DFT results

Si on C's site near the interface of SiO2 on 4H-SiC(1-100) (5.6 Å into the 4H-SiC from interface 2, at a site bonded to 4 Si) was studied in HSE06 (remark: one site in one model; this method missed its lab check), where its effective Hubbard correlation energy U of the defect at charge +1 equals 0.54 eV.